| compound | space group | system | functional | remark | result |
|---|---|---|---|---|---|
| BaO₈TiV₂(10-10) surface | P-3m1, #164 | 9.5 Å thick | vdW-DF3-opt1 | - | VBM depth below vacuum 7.43 eV |
| AlNbO₄(010) surface | P2₁2₁2, #18 | 7.4 Å thick | PBEsol | - | VBM depth below vacuum 6.46 eV |
| H₂KN | P2₁2₁2, #18 | rubidium dopant on a potassium site, 1 out of 16 | HSE06 | - | calculated widest gap in the density of states around EF 3.609 eV; calculated HOMO-LUMO energy gap ΔEHL 3.609 eV |
| Ru3RhPt2 | P3m1 | (11-20) surface, 6.8 Å film | r2SCAN | - | density of states within about 0.2 eV of the Fermi energy 1.324 states/eV per atom |
| Pd2Ni6N | - | (111) film, about 8 Å thick (on the ordered crystal's own axes), with Co for the outermost Ni | HSE06 | - | calculated VBM–CBM gap 0.00 eV |
| NbNi₄(001) surface | Imma, #74 | 6.1 Å thick | MGGAC | - | density of states within about 0.2 eV of the Fermi energy 1.119 states/eV per atom |
| Al₂NiPt₂Ti | Pm, #6 | - | MACE-MPA-0 (machine-learned potential) | - | V/N 14.4 Å^3/atom |
| GeLa₂Ni₂Si(11-20) surface | P-6m2, #187 | 6.1 Å thick | HSE06 | - | calculated VBM–CBM gap 0.00 eV |
| Au₄Ca₅In(110) surface | P4/mmm, #123 | 10.1 Å thick | HSE12s | - | E_vac − EF 2.91 eV |
| La4Hf3O12 | R-3 | - | MACE-MPA-0 (machine-learned potential) | - | elastic constant C44 74.59 GPa; Γ-point frequency of the computational cell's topmost phonon branch 717.7 cm-1; polycrystalline Poisson's ratio ν (Hill average) 0.287; isotropic aggregate VP 5.466 km s⁻¹; shear sound speed (polycrystalline) 2.987 km s⁻¹; ΘD (elastic) 413.7 K |
| Co₂CuHf₃ | P4/mmm, #123 | palladium dopant on a copper site, 1 out of 4 | r2SCAN+rVV10 | doubtful: it includes the strain energy of another functional's geometry | substitution energy -3.40 eV |
| Pt₃S₃Se₇V₂ | - | 2D slab | GAM | - | calculated HOMO-LUMO energy gap ΔEHL 0.180 eV |
| HgTe₂Zn | Pmn2₁, #31 | selenium dopant on a tellurium site (next to 3 Hg and 1 Zn), 1 out of 16 | r2SCAN+rVV10 | - | calculated widest gap in the density of states around EF 0.472 eV; calculated HOMO-LUMO energy gap ΔEHL 0.472 eV |
| Sn4GeSi7 | Cm | neutral Sn vacancy (site 4 of 4), 36-atom cell | r2SCAN | - | largest displacement of a host atom 2.553 Å |
| CNb₂Ti(10-10) surface | P6₃/mmc, #194 | 13.3 Å thick | r2SCAN+SOC | - | E_vac − EF 3.46 eV |
| SrCaIn2Al2Te4Se4 | P2 | - | PBEsol | - | enthalpy of formation -0.90 eV atom⁻¹ |